Simulation summary

With r²SCAN, we obtain for GaAl5N5P (R3) a harmonic average of the effective mass of holes over crystal directions of 0.791 m₀, a G_Hill of 102.3 GPa, an isotropic Young's modulus in the Voigt–Reuss–Hill (VRH) scheme of 256.7 GPa, a C11 of 330.2 GPa and a C12 of 120.4 GPa.
Calculations on LaAlSeS (Pm) with LDA (remark: doubtful: the gap is so narrow that the bands may be inverted) yield a harmonic average of the effective mass of holes over crystal directions of 0.343 m₀.
With PBEsol, we obtain for CaAl2Ge2O8 (P-3) (remark: doubtful) a harmonic average of the effective mass of holes over crystal directions of 5.040 m₀.
With r²SCAN, we obtain for SrCa2F6 (P-31m) (remark: doubtful) a harmonic average of the effective mass of holes over crystal directions of 3.898 m₀.
Calculations on CdZn5S5Se (P3m1) with PBEsol yield a harmonic average of the effective mass of holes over crystal directions of 0.405 m₀, a G_Hill of 29.29 GPa, an isotropic Young's modulus in the Voigt–Reuss–Hill (VRH) scheme of 77.39 GPa, a C11 of 112.2 GPa and a C12 of 54.81 GPa.
Calculations on K2AuCuS2 (C2/m) with TASK (remark: doubtful) yield a harmonic average of the effective mass of holes over crystal directions of 0.506 m₀.
Calculations on ordered BiSbS1.5Se1.5 (R3m) with TM (remark: doubtful) yield a harmonic average of the effective mass of holes over crystal directions of 1.342 m₀.
Calculations on Mg2GaSbN4 (Pmn21) with LDA (remark: doubtful) yield a harmonic average of the effective mass of holes over crystal directions of 0.578 m₀.